Calculated properties

monoclinic Hf3SnO2(AsO4)4 [No. 12] | DFT (r2SCAN) | formation energy per atom -2.3 eV atom⁻¹
trigonal HfZrSe4 [No. 164] | r2SCAN+rVV10 | formation energy per atom -1.6 eV atom⁻¹
orthorhombic PbThO4 [No. 29] | HSE06+D3 | formation energy per atom -2.4 eV atom⁻¹
orthorhombic Y2ThNi2 [No. 58] | DFT (r2SCAN) | formation energy per atom -0.3 eV atom⁻¹
orthorhombic Co2NiSn3 [No. 65] | DFT (r2SCAN) | formation energy per atom 0.0 eV atom⁻¹
cubic Sc4As3Te [No. 221] | r2SCAN+rVV10 | formation energy per atom -1.5 eV atom⁻¹
monoclinic EuAg16Hg7Ge8Te16Se16 [No. 3] | r2SCAN+rVV10 | formation energy per atom -0.2 eV atom⁻¹
CsHf3Sn2Bi3 [P6/mmm] | r2SCAN+rVV10 | formation energy per atom -0.3 eV atom⁻¹
HfPt5Ge [P4/mmm] | DFT (r2SCAN) | formation energy per atom -0.9 eV atom⁻¹
RuIr2 [P63/mmc] | DFT (r2SCAN) | formation energy per atom 0.0 eV atom⁻¹
YCo4Ga [Cccm] | DFT (r2SCAN) | formation energy per atom -0.2 eV atom⁻¹
BPH [Cm] | DFT (r2SCAN) | formation energy per atom -0.3 eV atom⁻¹
hexagonal ScGaO3 [No. 185] | DFT (r2SCAN) | formation energy per atom -3.0 eV atom⁻¹
monoclinic Nd4TeSe5 [No. 11] | r2SCAN+rVV10 | formation energy per atom -2.1 eV atom⁻¹
orthorhombic Mn6Pd7Ge5 [No. 44] | DFT (r2SCAN) | formation energy per atom -0.4 eV atom⁻¹
CsCu6O8 [P42/nmc] | DFT (r2SCAN) | formation energy per atom -0.7 eV atom⁻¹